Calculated properties

Within r²SCAN+rVV10, YBe2(BO3)2(OH) in C2 is found to have a net moment of 0.00 μB per atom. KMn3 in P63/mmc was studied in r2SCAN, where its net moment equals 0.00 μB per atom. Within r²SCAN+rVV10, Rb2KTe3 in Pbam is found to have a net moment of 0.00 μB per atom. Within r2SCAN, Sn3Ge in P-4 is found to have a net moment of 0.00 μB per atom. Within r²SCAN+U+rVV10, TaV3O6 in R3 is found to have a net moment of 0.20 μB per atom. Within vdW-DF-cx, Na5Ca2LaN2 in Cm is found to have a net moment of 0.00 μB per atom. BaTiSi2O7 in P4bm was studied in r2SCAN, where its net moment equals 0.00 μB per atom. Within r2SCAN, RbHg3Cd3GeAs3S12 in R3 is found to have a net moment of 0.00 μB per atom. Within r²SCAN+rVV10, CaPbSnTe3 in Imm2 is found to have a net moment of 0.00 μB per atom. Pb2O3 in R-3c was studied in r2SCAN, where its net moment equals 0.00 μB per atom. MgAg7 in Fm-3m was studied in revTPSS, where its net moment equals 0.00 μB per atom. Within r2SCAN, HfTi3TaN5 in Cm is found to have a net moment of 0.00 μB per atom.